Task: estimate the HSE06 result for a neutral O vacancy in CaY2Ge4O12 [Cmme] (O-rich).
Answer: defect formation enthalpy ΔH_f 3.57 eV

Task: estimate the r2SCAN result for a neutral scandium-site vacancy (VSc) in rhombohedral Ag3 Cl6 Sc1 [R-3, rhombohedral] (Sc-rich).
Answer: defect formation enthalpy ΔH_f 8.88 eV

Task: estimate the r²SCAN+rVV10 result for a neutral arsenic-site vacancy (VAs) in cubic As1 K3 Se3 [P2_13, cubic] (As-rich).
Answer: defect formation enthalpy ΔH_f 2.28 eV

Task: estimate the r²SCAN+rVV10 result for a neutral sulfur-site vacancy (VS) in tetragonal Ag2 Al1 B1 S4 [I-4, tetragonal] (S-rich).
Answer: defect formation enthalpy ΔH_f 2.70 eV

Task: estimate the r²SCAN+rVV10 result for a neutral scandium-site vacancy (VSc) in monoclinic In3 S6 Sc1 [Pm, monoclinic] (Sc-rich).
Answer: defect formation enthalpy ΔH_f 7.76 eV

Task: estimate the r2SCAN result for a neutral nitrogen-site vacancy (VN) in orthorhombic Li1 Mn2 N3 [Cmc2_1, orthorhombic] (N-rich).
Answer: defect formation enthalpy ΔH_f 1.20 eV

Q: What does r²SCAN+rVV10 give for a neutral Cu vacancy in YCuTeSe [P21/c] (Cu-rich)?
A: The defect formation enthalpy ΔH_f is 0.20 eV.

Task: estimate the r2SCAN result for a neutral oxygen-site vacancy (VO) in spinel Ag2MoO4 (O-rich).
Answer: defect formation enthalpy ΔH_f 3.42 eV

Q: What does r2SCAN give for a neutral nickel-site vacancy (VNi) in trirutile NiTa2O6 (Ni-rich)?
A: The defect formation enthalpy ΔH_f is 4.36 eV.

Task: estimate the r2SCAN result for a neutral oxygen-site vacancy (VO) in orthorhombic Cu1 Ni1 O4 Pd1 [Imma, orthorhombic] (O-rich).
Answer: defect formation enthalpy ΔH_f 2.04 eV

Q: What does r2SCAN give for a neutral copper-site vacancy (VCu) in enargite Cu3AsS4 (Cu-rich)?
A: The defect formation enthalpy ΔH_f is 0.47 eV.

Task: estimate the r2SCAN result for a neutral zinc-site vacancy (VZn) in tetragonal Ag1 Cu1 Sn1 Te4 Zn1 [I-4, tetragonal] (Zn-rich).
Answer: defect formation enthalpy ΔH_f 1.54 eV

Q: What does r²SCAN+rVV10 give for a neutral selenium-site vacancy (VSe) in orthorhombic Be1 Cd1 Se2 [Pna2_1, orthorhombic] (Se-rich)?
A: The defect formation enthalpy ΔH_f is 3.24 eV.

Q: What does r²SCAN+rVV10 give for a neutral Ag vacancy in AgCdInS3 [Cm] (Ag-rich)?
A: The defect formation enthalpy ΔH_f is 0.88 eV.

Q: What does r2SCAN give for a neutral S vacancy in Ag2BeSiS4 [I-4] (S-rich)?
A: The defect formation enthalpy ΔH_f is 2.54 eV.

Q: What does r2SCAN give for a neutral N vacancy in Hf3PbN [Cmcm] (N-rich)?
A: The defect formation enthalpy ΔH_f is 4.54 eV.